Computed values

r²SCAN gives neutral Ga_Al (next to 3 P and 1 Sb) in rhombohedral Al2Ga3P2Sb3 (R3m, No. 160) (30-atom supercell) an average outward movement of the atoms coordinating the defect site of 0.006 Å and a displacement d_max of the most displaced host atom of 0.017 Å.

r²SCAN gives neutral V_Ni in cubic Mo7Ni (Im-3m, No. 229) (32-atom supercell) an average outward movement of the atoms coordinating the defect site of -0.043 Å and a displacement d_max of the most displaced host atom of 0.043 Å.

r²SCAN predicts that neutral V_Cs in trigonal Cs2F6Pb (P-3m1, No. 164) (27-atom supercell) has an average outward movement of the atoms coordinating the defect site of 0.084 Å and a displacement d_max of the most displaced host atom of 0.135 Å.

r²SCAN predicts that neutral V_As (site 3 of 3) in orthorhombic As3Ga5InSb3 (Pmm2, No. 25) (24-atom supercell) has an average outward movement of the atoms coordinating the defect site of -0.021 Å and a displacement d_max of the most displaced host atom of 0.629 Å.

r²SCAN predicts that neutral V_Mg (next to 4 Mg and 4 Pt) in triclinic Mg5Pt2 (P-1, No. 2) (28-atom supercell) has an average outward movement of the atoms coordinating the defect site of -0.132 Å and a displacement d_max of the most displaced host atom of 0.533 Å.

r²SCAN gives neutral V_Ni (site 1 of 3) in tetragonal Ge3Ni4SiY2 (P-4m2, No. 115) (30-atom supercell) an average outward movement of the atoms coordinating the defect site of -0.068 Å and a displacement d_max of the most displaced host atom of 0.091 Å.

r²SCAN gives a neutral Si vacancy in YAuSi (P-6m2) (36-atom cell) an average outward movement of the atoms coordinating the defect site of 0.010 Å and a displacement d_max of the most displaced host atom of 0.093 Å.

r²SCAN predicts that a neutral Sn-on-Y antisite in Y4Sn3 (I-43d) (28-atom cell) has an average outward movement of the atoms coordinating the defect site of -0.007 Å and a displacement d_max of the most displaced host atom of 0.263 Å.

r²SCAN gives neutral Zr_Si (site 4 of 4) in monoclinic C8NbSi4Zr3 (Pm, No. 6) (32-atom supercell) an average outward movement of the atoms coordinating the defect site of 0.222 Å and a displacement d_max of the most displaced host atom of 0.312 Å.

r²SCAN predicts that a neutral N vacancy (site 1 of 3) in Al5BN3As3 (P3m1) (48-atom cell) has an average outward movement of the atoms coordinating the defect site of -0.103 Å and a displacement d_max of the most displaced host atom of 0.608 Å.

r2SCAN+rVV10 gives neutral Zr_Hf (next to 3 S and 3 Se) in trigonal Hf2S2Se4Zr (P3m1, No. 156) (36-atom supercell) an average outward movement of the atoms coordinating the defect site of 0.022 Å and a displacement d_max of the most displaced host atom of 0.031 Å.

r²SCAN gives neutral V_Pt in tetragonal FeNi2Pt (I4/mmm, No. 139) (32-atom supercell) an average outward movement of the atoms coordinating the defect site of -0.056 Å and a displacement d_max of the most displaced host atom of 0.095 Å.

r²SCAN predicts that neutral V_N (site 2 of 8) in monoclinic Al4GaIn3N8 (Cm, No. 8) (32-atom supercell) has an average outward movement of the atoms coordinating the defect site of -0.023 Å and a displacement d_max of the most displaced host atom of 0.296 Å.

GGA-PBEsol predicts that neutral Zn_Ca in trigonal Ca2Si3Zn6 (P31m, No. 157) (33-atom supercell) (remark: doubtful: the cell's symmetry or starting geometry may have kept it from a lower structure) has an average outward movement of the atoms coordinating the defect site of -0.032 Å and a displacement d_max of the most displaced host atom of 0.117 Å.

r²SCAN predicts that neutral V_Hf (site 1 of 2) in trigonal Hf2O9Pb3Sn (P3m1, No. 156) (30-atom supercell) has an average outward movement of the atoms coordinating the defect site of 0.156 Å and a displacement d_max of the most displaced host atom of 0.884 Å.

r²SCAN predicts that a neutral Pt vacancy (11-fold site) in LaPt5Sb (P-1) (42-atom cell) has an average outward movement of the atoms coordinating the defect site of -0.081 Å and a displacement d_max of the most displaced host atom of 0.305 Å.

r²SCAN gives neutral V_Hf (site 2 of 2) in rhombohedral AsHf2P (R3m, No. 160) (52-atom supercell) an average outward movement of the atoms coordinating the defect site of -0.003 Å and a displacement d_max of the most displaced host atom of 0.097 Å.

r²SCAN predicts that a neutral Mg-on-Pt antisite (site 1 of 4) in Mg2ZrPt9 (P4/mmm) (24-atom cell) has an average outward movement of the atoms coordinating the defect site of -0.019 Å and a displacement d_max of the most displaced host atom of 0.034 Å.

r²SCAN predicts that neutral V_In (site 1 of 2) in tetragonal Au12CrIn3 (P4/mmm, No. 123) (32-atom supercell) has an average outward movement of the atoms coordinating the defect site of -0.063 Å and a displacement d_max of the most displaced host atom of 0.099 Å.

r²SCAN gives a neutral Au-on-Co antisite in Hf5Co2Au (I4/mcm) (32-atom cell) an average outward movement of the atoms coordinating the defect site of 0.128 Å and a displacement d_max of the most displaced host atom of 0.291 Å.

GGA-PBEsol predicts that neutral Mg_Zn (site 5 of 5) in monoclinic MgSSe7Zn7 (Cm, No. 8) (32-atom supercell) has an average outward movement of the atoms coordinating the defect site of 0.091 Å and a displacement d_max of the most displaced host atom of 0.106 Å.

r²SCAN predicts that neutral V_Fr in cubic AgCl6Fr2Sb (Fm-3m, No. 225) (30-atom supercell) has an average outward movement of the atoms coordinating the defect site of 0.034 Å and a displacement d_max of the most displaced host atom of 0.088 Å.

GGA-PBEsol gives neutral V_Si in tetragonal SeSiU (I4/mmm, No. 139) (30-atom supercell) an average outward movement of the atoms coordinating the defect site of 0.054 Å and a displacement d_max of the most displaced host atom of 0.092 Å.

HSE predicts that a neutral vanadium-on-Ca antisite in orthorhombic Ca2O3V (Immm, No. 71) (36-atom supercell) has an average outward movement of the atoms coordinating the defect site of -0.090 Å and a displacement d_max of the most displaced host atom of 0.093 Å.

r²SCAN predicts that neutral V_Ni (9-fold site) in trigonal AlNiSc (P31m, No. 157) (27-atom supercell) has an average outward movement of the atoms coordinating the defect site of 0.038 Å and a displacement d_max of the most displaced host atom of 0.115 Å.

r²SCAN gives a neutral Se vacancy (site 1 of 6) in Cd7Se6Te (R3m) (42-atom cell) an average outward movement of the atoms coordinating the defect site of -0.324 Å and a displacement d_max of the most displaced host atom of 0.851 Å.

r²SCAN gives neutral V_Ge in monoclinic GeO8Si2Sn (P2/m, No. 10) (48-atom supercell) an average outward movement of the atoms coordinating the defect site of 0.091 Å and a displacement d_max of the most displaced host atom of 0.153 Å.

r²SCAN predicts that a neutral Y vacancy in LaYRu4 (F-43m) (24-atom cell) has an average outward movement of the atoms coordinating the defect site of 0.034 Å and a displacement d_max of the most displaced host atom of 0.627 Å.

r²SCAN predicts that a neutral Ni vacancy (site 2 of 4) in CoPd2Ni9 (P4/mmm) (48-atom cell) has an average outward movement of the atoms coordinating the defect site of -0.020 Å and a displacement d_max of the most displaced host atom of 0.084 Å.

GGA-PBEsol predicts that neutral V_Zr (site 1 of 4) in trigonal C2SiZr (P3m1, No. 156) (48-atom supercell) has an average outward movement of the atoms coordinating the defect site of -0.197 Å and a displacement d_max of the most displaced host atom of 0.307 Å.

r²SCAN predicts that a neutral Co vacancy in Sc2CoGa (Fm-3m) (32-atom cell) (remark: not the ground state) has an average outward movement of the atoms coordinating the defect site of 0.000 Å and a displacement d_max of the most displaced host atom of 0.016 Å.

HSE predicts that neutral V_O (4-fold site) in mercury pyroantimonate pyrochlore (44-atom supercell) has an average outward movement of the atoms coordinating the defect site of -0.198 Å and a displacement d_max of the most displaced host atom of 1.236 Å.